crystal	space group	system	method	remark	smallest-magnitude principal value of the ³⁵Cl hyperfine tensor [MHz]	³⁵Cl A-tensor eigenvalue with the middle absolute value [MHz]	chlorine-35 hyperfine interaction principal value of greatest magnitude [MHz]
4H-SiC	P63mc	B on Si's site next to Cl on C's site, 4H polytype, charge +1, spin 1/2, on the hexagonal site of C and the quasi-cubic site of Si, about C1 symmetry, nucleus: Cl with 3 Si at 2.20 to 2.48 Å and 1 B at 2.36 Å, part of the defect, 2.48 Å from the atom with the most spin	HSE	the isotropic part lacks core polarization; in a test radical the isotropic part was over 25% off the all-electron value	57.5	57.9	62.9